When the ligand transfer F* + Hhfac → hfac* + HF, which hands hfac to a top Ga atom (originally bonded to 3 N and 3 F) on GaN(0001) with F at three quarters of a monolayer relative to the top Ga layer (1.40 nm^2 surface supercell) is calculated with r²SCAN+rVV10 (remark: this method missed its lab check on barriers; a higher saddle may lie on the way; other bonds change too; the polar slab has an unscreened field), the activation energy from the adsorbed state is 0.44 eV, the Ea,rev (from the adsorbed products) is 1.07 eV and the maximum energy climb along the path through desorption, from any state to a later one is 1.48 eV. We ran LAK on r²SCAN geometries on an O atom (bonded to 4 Zn; 3.74 Å from the defect) at an O vacancy (charge +2; the missing O was bonded to 1 Ga and 3 Zn; nearest metals Ga at 2.1 Å, Zn at 2.3 Å, Zn at 2.4 Å, Zn at 2.5 Å and Zn at 3.2 Å) in amorphous Ga-Zn oxide (Ga:Zn = 1:2) (remark: such values missed their lab check; a learned potential made the glass) and found that its C_Q(¹⁷O) is 2.50 MHz.